DFT results

PdCe₂Ge (P2₁/m) by DFT (PBEsol) → mean distance from the Pd site to its 9 nearest neighbours 2.958 Å
PdSi2 (C2/m) by r2SCAN meta-GGA → mean distance from the Pd site to its 9 nearest neighbours 2.586 Å